Within CHGNet 0.3.0 (machine-learned potential), La2NiO6Zn in No. 148 is found to have a volume of 11.9 Å³ per atom.